Calculated properties

formula	space group	method	result
ordered HfSe₁.₅S₁.₅	Pm, #6	r2SCAN+rVV10	stiffness matrix element C46 1.4 GPa
Sc₅AsS₅	C2/m, #12	DFT (r2SCAN)	stiffness matrix element C11 164 GPa; stiffness matrix element C12 31.7 GPa; stiffness matrix element C13 48.4 GPa; stiffness matrix element C22 212 GPa; stiffness matrix element C23 32.8 GPa; stiffness matrix element C33 176 GPa